First-principles data

[DFT-PBEsol] rutile nickel difluoride, (001)-plane biaxial strain: +0.8% (remark: without LO-TO splitting): highest-frequency Γ mode without LO–TO splitting = 480 cm^-1
[SevenNet-l3i5 (machine-learned potential)] Ga₃LiNa₂S₃Se₃ (space group P31c): G_VRH = 10.61 GPa, E_Hill = 29.68 GPa, maximum zone-centre phonon frequency ω_max of the modelled cell = 290.8 cm^-1, relative energy taking the P31m atomic ordering with 67% unlike-species pairs as zero = -0.209 meV per atom, VRH Poisson's ratio = 0.399, isotropic aggregate VP = 3.927 km/s